Simulation summary

Pt5PbGe (#123) by GGA-PBEsol → elastic constant C33 276.8 GPa, elastic constant C44 62.19 GPa, Poisson's ratio (Hill average) 0.358, longitudinal speed of sound in a polycrystal 4.022 km/s, transverse speed of sound in a polycrystal 1.893 km/s, elastic Debye temperature 248.6 K